Computed values

The (116) face of Hf2Si3 in I-4m2, no. 119 was studied in r2SCAN+rVV10, where its work function equals 4.1 eV. Within DFT (r2SCAN), the (211) surface of Li3Pt4Al in Im-3m is found to have a work function of 4.0 eV. Within DFT (PBEsol), the (01-15) face of Ir2Cu3 in R-3m, no. 166 is found to have a work function of 5.3 eV. The (101) face of Pd3Si2 in P21/m, no. 11 was studied in DFT (r2SCAN), where its work function equals 5.0 eV. The (100) surface of CdIr3O8 in Cmmm was studied in DFT (r2SCAN), where its work function equals 6.2 eV. The (110) face of RbAg2Au3 in Cmmm, no. 65 was studied in DFT (r2SCAN), where its work function equals 2.5 eV. Within DFT (r2SCAN), the (321) face of Nb6IrAl in Pm-3, no. 200 is found to have a work function of 3.8 eV. The (10-10) face of W2Mo2C3 in P63/mmc, no. 194 was studied in DFT (PBEsol), where its work function equals 5.0 eV. Within DFT (r2SCAN), the (11-20) face of Hf2IrAl3 in R-3m, no. 166 is found to have a work function of 4.2 eV. Within DFT (PBEsol), the (201) surface of V4C3 in Cmmm is found to have a work function of 4.3 eV. The (102) surface of Mn3Ni2Zn in P4/mmm was studied in DFT (r2SCAN), where its work function equals 4.2 eV. The (102) face of Cu3ScS4 in I-42m, no. 121 was studied in DFT (r2SCAN), where its work function equals 6.1 eV. Within DFT (r2SCAN), the (111) face of Co17P8 in Fm-3m, no. 225 is found to have a work function of 4.0 eV. The (100) face of W5Mo in Cmmm, no. 65 was studied in r2SCAN+rVV10, where its work function equals 4.9 eV. The (101) face of CuAl2-type iron distannide was studied in DFT (r2SCAN), where its work function equals 4.3 eV. The (001) face of RhGa6 in Ccce, no. 68 was studied in DFT (PBEsol), where its work function equals 4.5 eV.